Mn₂TaB₄ (Immm), (010) surface plane, film 6.2 angstroms in thickness
functional: DFT (r2SCAN)
remark: doubtful: it includes the strain energy of another functional's geometry
surface energy: 3.46 J/m2

Pt₄Ca₃Si₂ (C2/m), (010) surface plane, film 6.4 angstroms in thickness
functional: rMS-RPBEl
remark: doubtful: it includes the strain energy of another functional's geometry
surface energy: 1.05 J/m2